PdNi2Sn in P4/mmm by v2-sregTM -> density of states within about 0.2 eV of the Fermi energy 0.595 states/eV per atom, average band velocity magnitude at EF 1.732 10⁵ m/s
Co7Ni in Fm-3m by BEEF-vdW -> density of states within about 0.2 eV of the Fermi energy 1.199 states/eV per atom, near-EF spin polarization -78.37 %, shear modulus (VRH average) 88.34 GPa, Young's modulus (Voigt–Reuss–Hill average) 231.4 GPa, elastic stiffness constant C11 259.8 GPa, elastic stiffness constant C12 174.1 GPa
Hf3Zr3PtSb2 in P-62m, #189, +1% biaxial strain in the (11-20) plane by DFT-PBEsol -> density of states within about 0.2 eV of the Fermi energy 0.633 states/eV per atom, energy relative to the unstrained structure 2.944 meV/atom, mean biaxial stress (tension positive) 2.179 GPa
InGaAsSb in Pmmn by N12 (remark: doubtful) -> density of states within about 0.2 eV of the Fermi energy 0.334 states/eV per atom
Sr2FeTaO6 in Fm-3m, #225 by AM05 -> density of states within about 0.2 eV of the Fermi energy 0.198 states/eV per atom, near-EF spin polarization 9.44 %, largest single-site spin moment (m_max) 3.921 μ_B
ordered Cu4Sn0.5Ge0.5 in P422, #89, +0.5% uniaxial strain along [110] by r2SCAN+SOC -> density of states within about 0.2 eV of the Fermi energy 0.235 states/eV per atom, energy relative to the unstrained structure 0.115 meV/atom, σ (uniaxial, tension positive) 0.568 GPa
PdAuSb4 in P4/mmm, #123 by hybrid DFT (HSE06) -> density of states within about 0.2 eV of the Fermi energy 0.296 states/eV per atom
TaTiNb5Pd in Immm, -2.4% uniaxial strain along [100] by DFT-PBEsol -> density of states within about 0.2 eV of the Fermi energy 1.240 states/eV per atom, energy relative to the unstrained structure 4.629 meV/atom, σ (uniaxial, tension positive) -3.701 GPa
FeCo2Rh in C2/m, #12 by DFT-PBEsol -> density of states within about 0.2 eV of the Fermi energy 1.255 states/eV per atom, average band velocity magnitude at EF 2.627 10⁵ m/s, near-EF spin polarization -25.84 %, largest single-site spin moment (m_max) 2.561 μ_B, structural energy difference relative to the I-4m2 form 9.78 meV/atom
Sc2TaMn in Imm2 by DFT (r2SCAN) -> density of states within about 0.2 eV of the Fermi energy 0.780 states/eV per atom, average band velocity magnitude at EF 2.969 10⁵ m/s, shear modulus (VRH average) 59.66 GPa, Young's modulus (Voigt–Reuss–Hill average) 150.8 GPa, Poisson's ratio (Voigt–Reuss–Hill average) 0.264, speed of sound (longitudinal, polycrystalline) 5.042 km s⁻¹
Ta2Ir in I4/mmm, #139, -2% uniaxial strain along [001] by DFT-PBEsol -> density of states within about 0.2 eV of the Fermi energy 1.002 states/eV per atom, average band velocity magnitude at EF 3.441 10⁵ m/s, energy relative to the unstrained structure 5.076 meV/atom, σ (uniaxial, tension positive) -4.306 GPa
Ni7Pd2 in P-31m by DFT (r2SCAN) -> density of states within about 0.2 eV of the Fermi energy 1.230 states/eV per atom, near-EF spin polarization -77.77 %, largest single-site spin moment (m_max) 0.814 μ_B
CaPtN in P42/mmc, on the lattice of BaPtN by DFT-PBEsol -> density of states within about 0.2 eV of the Fermi energy 0.304 states/eV per atom, shear modulus (VRH average) 23.34 GPa, Young's modulus (Voigt–Reuss–Hill average) 61.21 GPa, elastic stiffness constant C11 213.7 GPa, elastic stiffness constant C12 57.22 GPa, elastic stiffness constant C13 3.70 GPa
Ru3Ni2Cu in P4mm, #99, -1.5% biaxial strain in the (001) plane by EV93 -> density of states within about 0.2 eV of the Fermi energy 1.248 states/eV per atom
PtS2F2 in C2/m, #12 by OFR2 -> density of states within about 0.2 eV of the Fermi energy 0.465 states/eV per atom
ordered LaGe0.25Si0.75 in Pmm2, #25, +0.75% biaxial strain in the (001) plane by DFT (r2SCAN) -> density of states within about 0.2 eV of the Fermi energy 0.861 states/eV per atom, energy relative to the unstrained structure 1.261 meV/atom, mean biaxial stress (tension positive) 1.027 GPa